DFT results

crystal & system & functional & remark & length of the shortest adsorbate-to-surface F-Hf bond [Å] & largest change in d(C–F) from the free to the adsorbed molecule [Å] & largest change in d(C–H) from the free to the adsorbed molecule [Å] \\
\hline
CHF3 adsorbed on fluorinated monoclinic HfO2(001), with 7.6 bridging F per nm² & coverage 0.95 per nm², intact & r²SCAN+rVV10 & one of several forms of this termination; the surface is metastable, as it has a lower form & 2.39 & 0.069 & -0.004 \\